Calculated properties

r2SCAN meta-GGA gives Sn₃Li₄O₈ (R3̄m, no. 166) a V/N of 11 A^3/atom.
r2SCAN+U gives VTi₁₅O₂₄ (P1, no. 1) a V/N of 11 A^3/atom.
r2SCAN meta-GGA predicts that Y(CO3)2 (I-42d) has a V/N of 12 A^3/atom.
r2SCAN+rVV10 gives CaAs₂P (P1̄, no. 2) a V/N of 22 A^3/atom.